Task: estimate the LDA result for the (001) surface of Ca8Y (I4/mmm) (8.2 Å film) (remark: doubtful: it includes the strain energy of another functional's geometry).
Answer: surface energy σ 0.54 J/m2

Task: estimate the SCAN result for the (010) surface of K2TlBr3 (Immm) (16.3 Å film) (remark: doubtful: it includes the strain energy of another functional's geometry).
Answer: surface energy σ 0.13 J/m2

Task: estimate the HSEsol+SOC result for the (101) face of Rb2TeCl2Br4 (#87) (thickness t = 18.3 Å) (remark: doubtful: it includes the strain energy of another functional's geometry).
Answer: surface energy σ 0.04 J/m2

Q: What does HSEsol give for the (10-10) face of MgScS2 (#166) (thickness t = 10.4 Å) (remark: doubtful: it includes the strain energy of another functional's geometry)?
A: The surface energy σ is 0.98 J/m2.

Q: What does HSE06 give for the (110) face of Hf2NbCN2 (#107) (thickness t = 11.2 Å) (remark: doubtful: it includes the strain energy of another functional's geometry)?
A: The surface energy σ is 1.52 J/m2.

Task: estimate the r2SCAN result for the (001) surface of CoRuP2 (P21/m) (17.3 Å film).
Answer: surface energy σ 1.69 J/m2

Q: What does PBEsol give for the (100) face of Ag5Cu3 (#107) (thickness t = 5.9 Å)?
A: The surface energy σ is 1.27 J/m2.

Q: What does PBEsol give for the (100) face of CaPtAuAl2 (#129) (thickness t = 4.3 Å)?
A: The surface energy σ is 1.10 J/m2.

Task: estimate the PET-MAD-S 1.6 (machine-learned potential) result for the (100) face of potassium silver trifluoride (#62) (thickness t = 12.3 Å).
Answer: surface energy σ 0.32 J/m2

Q: What does PBEsol give for the (010) face of yttrium sesquitelluride (#70) (thickness t = 12.1 Å)?
A: The surface energy σ is 0.41 J/m2.

Q: What does vdW-DF-cx give for the (010) face of Cd3Se2Te (#44) (thickness t = 19.8 Å) (remark: doubtful: it includes the strain energy of another functional's geometry)?
A: The surface energy σ is 0.43 J/m2.

Q: What does PET-OMAD-S (machine-learned potential) give for the (010) face of InGaTe3 (#14) (thickness t = 8.1 Å)?
A: The surface energy σ is 0.16 J/m2.

Task: estimate the MEAM (force field) result for the (110) face of Mo2Pd3 (#139) (thickness t = 5.8 Å).
Answer: surface energy σ 2.11 J/m2

Task: estimate the PET-OMat-S (machine-learned potential) result for the (11-20) face of ScInS2 (#194) (thickness t = 9.2 Å).
Answer: surface energy σ 0.51 J/m2

Q: What does r2SCAN give for the (001) face of MoCo2 (#63) (thickness t = 4.1 Å) (remark: doubtful: it includes the strain energy of another functional's geometry)?
A: The surface energy σ is 2.44 J/m2.

Q: What does r2SCAN+rVV10 give for the (010) face of K2VCl3F (#71) (thickness t = 9.8 Å) (remark: not the ground state; doubtful: it includes the strain energy of another functional's geometry)?
A: The surface energy σ is 0.39 J/m2.

Task: estimate the r2SCAN+D4 result for the (010) face of SrBiO2Cl (#11) (thickness t = 4.2 Å).
Answer: surface energy σ 0.56 J/m2

Task: estimate the HSE06 result for the (0001) face of Sc4IrNi2 (#166) (thickness t = 7.2 Å) (remark: doubtful: it includes the strain energy of another functional's geometry).
Answer: surface energy σ 1.03 J/m2

Task: estimate the HSE06 result for the (010) face of AgOF (#12) (thickness t = 7.2 Å) (remark: doubtful: it includes the strain energy of another functional's geometry).
Answer: surface energy σ 0.12 J/m2

Task: estimate the r2SCAN result for the (010) surface of Ti3C2N (Immm) (10.6 Å film).
Answer: surface energy σ 1.61 J/m2

Task: estimate the r2SCAN+SOC result for the (100) face of CaMgBi (#139) (thickness t = 4.5 Å) (remark: doubtful: it includes the strain energy of another functional's geometry).
Answer: surface energy σ 0.68 J/m2

Q: What does HSE06 give for the (110) face of TiTaMoIr (#216) (thickness t = 4.4 Å) (remark: doubtful: it includes the strain energy of another functional's geometry)?
A: The surface energy σ is 2.89 J/m2.

Q: What does r2SCAN give for the (11-20) face of CdZn3Te4 (#160) (thickness t = 10.9 Å)?
A: The surface energy σ is 0.27 J/m2.

Task: estimate the r2SCAN result for the (010) face of Cd2OS (#8) (thickness t = 7.7 Å).
Answer: surface energy σ 0.56 J/m2